NbGa2Al (#119) by r2SCAN -> bulk elastic modulus 139 GPa
BaAgSF (#129) by r²SCAN+rVV10 -> net spin moment 0.0 Bohr magnetons per atom